Calculated properties

amorphous SiO2 with 4.1 OH per nm², reaction O-H* + Ru(PhEt)(Et-chd) → O-Ru(PhEt)(Et-chd·H)* (Ru(PhEt)(Et-chd) = (1-ethyl-1,4-cyclohexadiene)(ethylbenzene)ruthenium) at a full inhibitor layer of butylphosphonic acid (bound by BuPO3H2 + OH* → PC4H10O3* + H2O; 3.4 per nm²), 1.45 nm² cell, gas at 10 Pa
functional: transition-state theory on r2SCAN+rVV10
remark: not checked against measurements; a structure isn't fully relaxed; from a constrained structure, not a true saddle; one patch of a glass that a learned potential made; the final products' energy is unknown; the slab has a lower form; with estimated vibrations
log10 of the net rate per site in s⁻¹ at 150 °C, ignoring competing reactions: -70.8
log10 of the net rate per site in s⁻¹ at 250 °C, ignoring competing reactions: -57.7
log10 of the net rate per site in s⁻¹ at 350 °C, ignoring competing reactions: -48.8

clean tungsten (110) surface, reaction [C2H5O]* + Mo(PhEt)2 → [C2H5O]Mo(PhEt)* + PhEt (Mo(PhEt)2 = bis(ethylbenzene)molybdenum) at a full inhibitor layer of ethanol (bound by EtOH → C2H5O* + ½ H2; 6.7 per nm²), A = 1.48 nm², P = 10 Pa
functional: transition-state theory on r2SCAN+rVV10
remark: not checked against measurements; from a constrained structure, not a true saddle; its electronic state is in doubt; the final products' energy is unknown; with estimated vibrations
log10 of the net rate per site in s⁻¹ at 150 °C, ignoring competing reactions: -61.0
log10 of the net rate per site in s⁻¹ at 250 °C, ignoring competing reactions: -49.9
log10 of the net rate per site in s⁻¹ at 350 °C, ignoring competing reactions: -42.4

amorphous Si3N4 with 4.3 NH2 and 4.3 NH per nm², reaction [C5H7O2]* + HfCp2Me2 → Me* + [C5H7O2]Hf(C5H5)2Me (HfCp2Me2 = bis(cyclopentadienyl)dimethylhafnium) at a full inhibitor layer of acetylacetone (enol) (bound by Hacac + NH2* → C5H7O2* + NH3; 3.4 per nm²), less one molecule per cell,, 1.16 nm² cell, gas at 10 Pa
functional: transition-state theory on r2SCAN+rVV10
remark: not checked against measurements; from a constrained structure, not a true saddle; its edge-sharing tetrahedra may be unusually reactive; one patch of a glass that a learned potential made; the final products' energy is unknown; the slab has a lower form; with estimated vibrations
log10 of the net rate per site in s⁻¹ at 150 °C, ignoring competing reactions: -47.3
log10 of the net rate per site in s⁻¹ at 250 °C, ignoring competing reactions: -38.9
log10 of the net rate per site in s⁻¹ at 350 °C, ignoring competing reactions: -33.1

clean ruthenium (0001) surface, reaction HfCpCl3 → Hf(C5H5)Cl2* + Cl* (HfCpCl3 = trichloro(cyclopentadienyl)hafnium) at a full inhibitor layer of acetylacetone (enol) (bound by Hacac → C5H7O2* + ½ H2; 2.5 per nm²), A = 1.57 nm², P = 10 Pa
functional: transition-state theory on optB88-vdW//r2SCAN+rVV10
remark: not checked against measurements; from a constrained structure, not a true saddle; the inhibitors move aside, over an unknown barrier; the product can fall back, so it assumes a further step that takes 1 s; the top may be a constrained point on the way into the layer; with estimated vibrations
log10 of the net rate per site in s⁻¹ at 150 °C, ignoring competing reactions: -10.8
log10 of the net rate per site in s⁻¹ at 250 °C, ignoring competing reactions: -11.5
log10 of the net rate per site in s⁻¹ at 350 °C, ignoring competing reactions: -12.0

clean TiN(100), reaction Mo(cht)(CO)3 → Mo(cht)(CO)2* + CO* (Mo(cht)(CO)3 = tricarbonyl(cycloheptatriene)molybdenum) at a full inhibitor layer of butylphosphonic acid (bound by BuPO3H2 → PC4H10O3* + ½ H2; 5.6 per nm²), A = 1.78 nm², P = 10 Pa
functional: transition-state theory on r2SCAN+rVV10
remark: not checked against measurements; a surface atom is drawn up, over an unknown barrier; from a constrained structure, not a true saddle; its electronic state is in doubt; the final products' energy is unknown; with estimated vibrations
log10 of the net rate per site in s⁻¹ at 150 °C, ignoring competing reactions: -103.7
log10 of the net rate per site in s⁻¹ at 250 °C, ignoring competing reactions: -84.5
log10 of the net rate per site in s⁻¹ at 350 °C, ignoring competing reactions: -71.4

amorphous Al2O3 with 7.2 OH/nm², reaction [C2H5O]* + Ru(EtCp)2 → EtCp* + [C2H5O]Ru(EtCp) (Ru(EtCp)2 = bis(ethylcyclopentadienyl)ruthenium) at a full inhibitor layer of ethanol (bound by EtOH + OH* → C2H5O* + H2O; 5.4 per nm²), A = 1.11 nm², P = 10 Pa
functional: transition-state theory on ωB97M-V//r2SCAN+rVV10
remark: not checked against measurements; from a constrained structure, not a true saddle; one patch of a glass that a learned potential made; the final products' energy is unknown; the slab has a lower form; with estimated vibrations
log10 of the net rate per site in s⁻¹ at 150 °C, ignoring competing reactions: -51.7
log10 of the net rate per site in s⁻¹ at 250 °C, ignoring competing reactions: -42.3
log10 of the net rate per site in s⁻¹ at 350 °C, ignoring competing reactions: -35.9